Computed values

At the RPBE//rev-vdW-DF2 level, CH3NC(CH3)NC adsorbed on Co(0001) (remark: the same calculation in rev-vdW-DF2 missed its lab check) shows a formation energy (against CH4(g), NH3(g) and H2(g)) of 6.23 eV.

At the r²SCAN+rVV10//rev-vdW-DF2 level, AlH(CH3) adsorbed on Al/Co-terminated CoAl(110) precovered with 6.6 Cl per nm² (0.91 nm² cell) (remark: the same calculation in rev-vdW-DF2 missed its lab check on clean surfaces; a bond is so stretched that an adsorbate may be little more than its pieces; an adsorbed state may be short-lived; the slab's lower magnetic state isn't used) shows a formation energy (against Al(s) and CH4(g)) of -1.46 eV and a change in adsorption energy from the clean surface (positive if weaker) of 0.31 eV.

At the r²SCAN+rVV10//rev-vdW-DF2 level, Al/Ru-terminated RuAl(110) with adsorbed Ru(PF$_{3}$) (remark: the same calculation in rev-vdW-DF2 missed its lab check; the slab's lower magnetic state isn't used) shows a formation energy (against Ru(s), HF(g), PH3(g) and H2(g)) of -1.58 eV.

At the HISS level, an O vacancy near the interface of an amorphous SiO$_{2}$ layer on a MoS$_{2}$ monolayer (in a-SiO$_{2}$, 5.1 Å from interface 1, site bonded to 2 Si, E$_{F}$ at the monolayer MoS$_{2}$ VBM, referenced to molecular O$_{2}$) (remark: one site in one model; not checked against measurements) shows a formation energy (charge +1) of 5.72 eV and a formation energy (charge 0) of 5.33 eV.